DFT results

| crystal | space group | functional | volume per atom [Å³/atom] |
|---|---|---|---|
| K2ThCu2S4 | C2/m | r2SCAN | 23.2 |